Calculated properties

1. amorphous InGaZnO4 (cooled at 3 K/ps), In atom (bonded to 5 O; to 6 O without the defect; 2.15 Å from the defect) at an O vacancy (charge 0; the missing O was bonded to 1 In, 1 Ga and 2 Zn; nearest metals Ga at 1.5 Å, Zn at 1.5 Å, In at 2.2 Å, Zn at 2.5 Å and Zn at 3.6 Å): r²SCAN (remark: such values missed their lab check, which had only other elements; a learned potential made the glass) ¹¹⁵In quadrupolar coupling constant C_Q 122 MHz, ηQ 0.49